[r2SCAN+rVV10] C4O7Ti2 [Cmmm, orthorhombic]: density = 2.64 g/cm³, energy above competing phases = 253 meV/atom, cohesive energy = 6.45 eV/atom
[r2SCAN+rVV10] AlAs2K [P4_2/ncm, tetragonal]: density = 3.30 g/cm³, energy above competing phases = 31 meV/atom, cohesive energy = 3.28 eV/atom